Simulation summary

hexagonal As2AuBa2Cu(11-20) in P-6m2, 4.4 Å film by PBEsol -> γ_surf 0.70 J/m^2
Sr2Zn7In in P-4m2 by r²SCAN+D4 -> DOS within ~0.4 eV of EF 0.444 states/eV per atom